DFT results

[LAK on r2SCAN geometries] amorphous GaZnO_x (Ga/Zn = 2/1), O atom (bonded to 1 Ga and 2 Zn at 1.86 to 2.00 Å), quenched sample no. 3, free of defects (remark: such values missed their lab check; a learned potential made the glass): quadrupole coupling C_Q of ¹⁷O = 4.26 MHz